non-crystalline SiO2 with 4.1 surface OH groups per square nanometer, reaction Mo(CO)6 → Mo(CO)5* + CO at a full inhibitor layer of 2,2,6,6-tetramethyl-3,5-heptanedione (enol) (bound by Hthd + OH* → C11H19O2* + H2O; 1.4 per nm²), lateral cell area: 1.45 nm²; r2SCAN+rVV10 (remark: an unconfirmed saddle; one patch of a glass that a learned potential made; the reference layer relaxed to a lower form; the slab has a lower form); reacting Mo-O distance at the transition state: 2.96 Å; reacting Mo-C distance at the transition state: 3.25 Å
clean Ru(0001) surface, AlCl3 adsorbed on a full inhibitor layer of aniline (bound by aniline → C6H6N* + ½ H2; 1.9 per nm²), less one molecule per cell,, 10 Pa gas pressure, 1.57 nm² cell; transition-state theory on optB88-vdW//r2SCAN+rVV10 (remark: not checked against measurements; with estimated vibrations); log10 of the equilibrium fractional coverage by the intact molecule, ignoring reactions (250 °C): 0.0
aqueous reaction H2O + Si(OH)3(OSi(OH)2(NHSiH3)) → SiH3(NH2) + Si(OH)3(OSi(OH)3), 1 mol dm⁻³ in pure water, undissociated forms, no explicit solvent; ωB97M-V/C-PCM//B3LYP-D4 (remark: checked against only a few measurements); Gibbs energy of reaction at 25 °C: -38.5 kJ/mol
L21 AlScPd2; r2SCAN + Boltzmann transport (remark: this method missed its lab check; the phonons aren't converged; the lattice has imaginary phonons at 295 K in one or more functionals); electron mean free path at 295 K, as ρλ over the phonon-limited resistivity: 4.58 nm; current-weighted electron mean free path at 295 K: 5.42 nm
formation of Al(N(CH3)2)2Cl* and NiCl* from Al(N(CH3)2)2* and NiCl2* on the Al/Ni termination of NiAl(110); rev-vdW-DF2 (remark: this method missed its lab check; a lower minimum lies just before the saddle; the top lies below the separated reactants or products); activation barrier from the separately adsorbed reactants: -0.31 eV
amorphous form of InGaZnO4, H atom (of a hydroxyl; nearest O at 0.996 and 1.80 Å; its O has Ga at 1.96 Å (which has 5 O), Zn at 2.12 Å (4 O), In at 2.40 Å (5 O)) at interstitial H (charge +1; as a hydroxyl; nearest metals Ga at 2.5 Å, Zn at 2.6 Å, Zn at 2.7 Å, In at 2.7 Å and Zn at 3.1 Å); r²SCAN (remark: such values missed their lab check, which had only other elements; a learned potential made the glass); quadrupole coupling C_Q of ²H: 0.207 MHz; field-gradient asymmetry η: 0.05
Al0.67Sc0.33N in the flat-layer P6_3/mmc-type hexagonal structure (planarity imposed), 8.33% of cation sites occupied by B, in-plane cell vectors of the wurtzite phase's (0001) plane scaled by +2% biaxial strain, one special quasi-random Al28Sc16B4N48 cell; LDA (remark: the same calculation in HSE06 missed its lab check); computed band gap (counting any defect levels): 1.27 eV
TiN(111), with a full layer of O in the places of the next N, and H on one O in three, O atom (bonded to 3 Ti of the surface) of adsorbed atomic O, coverage 1.08 per nm²; PBEsol ΔSCF on r2SCAN+rVV10 geometries (remark: its lab check passed, but had no case like this; an idealized termination; a bond of the surface opens); core-level O 1s binding energy (from the Fermi level, calibrated to one measured line): 530.75 eV
the gas-phase reaction Rh(MeCp)(cod) + NH3 → Rh(NH2)(cod) + MeCpH, cod: 1,5-cyclooctadiene; r2SCAN-D4//PBE0-D3(BJ) (remark: not checked against measurements; the saddle lies below the separated products; the barrier from the reactants' complex may be much higher); activation enthalpy at 298 K (one step, from separated reactants): 122.8 kJ/mol
hydrogen-passivated silicon (111) surface outside the reaction site, reaction Cl* + H* → HCl(g) (recombinative desorption) at two neighbouring top atoms (Ge-Cl and Ge-H), 1.15 nm² slab cell; HSE06-D3(BJ)//r2SCAN+rVV10 (remark: not checked against measurements; a state with two lone dangling bonds may have a lower, spin-polarized form); reaction energy (to the separated products): 2.50 eV; reaction energy (to the adsorbed products, before desorption): 2.17 eV; desorption energy of the gaseous product: 0.33 eV
Si(111), with one H on each top Si atom, etch step (*Si)Ge(OH)3 → *Si(OH) + Ge(OH)2(g) (Ge(OH)2 leaving), 1.15 nm² cell; RPBE//r2SCAN+rVV10 (remark: r2SCAN+rVV10 missed its lab check on desorption); reaction energy (to the separated products): -0.22 eV; desorption energy of the gaseous product: 0.01 eV
Ti20Si80 with an amorphous structure, rapidly cooled from the liquid state; GGA-PBEsol (remark: a learned potential made the glass); density of states at the Fermi level: 0.43 states/(eV atom)
hydroxylated m-ZrO2(-111) with 4.5 bridging OH/nm², reaction O-[C5H13O2Si]* + MoO2Cl2 → O-MoO2Cl* + [C5H13O2Si]Cl* at a full inhibitor layer of trimethoxy(propyl)silane (bound by Si(nPr)(OMe)3 + H* → SiC5H13O2* + CH4O; 2.3 per nm²), less one molecule per cell,, 10 Pa gas pressure, 1.33 nm² cell; transition-state theory on r2SCAN+rVV10 (remark: not checked against measurements; with estimated vibrations); log10 of the prefactor of the reaction from the adsorbed state in s⁻¹ (400 °C): 13.2; log10 of the rate constant of the reaction from the adsorbed state in s⁻¹ (400 °C): -3.3
coincidence interface of C54 TiSi2(001) with Ta-terminated WC-type TaN(0001), surface cells 7:19, twist θ = 4.2°, ε(TaN) = -1.2% and -1.8%, a < b < c; r²SCAN (remark: this method missed its lab check; an idealized interface); work of adhesion: 4.22 J/m²
cubic rhodium aluminide (RhAl) (Pm-3m), Ti-on-Al substitution; r²SCAN; relaxation volume (216-site supercell): 3.5 Å³; distance from the defect atom to the nearest Rh atom: 2.59 Å; Bader charge of the Ti defect atom: 1.54 e
unsupported ultrathin film of rutile-phase TiO2 (P42/mnm) consisting of 6 cation planes parallel to (110), pristine surface, (2×1) cell; r2SCAN+rVV10 (remark: this method missed its lab check); change from the bulk in the spacing between cation layers 1 and 2 (counted from the surface, mean of both faces): 0.3 %; change from the bulk in the spacing between cation layers 2 and 3 (counted from the surface, mean of both faces): 2.5 %; change from the bulk in the spacing between cation layers 3 and 4 (counted from the surface, mean of both faces): -0.3 %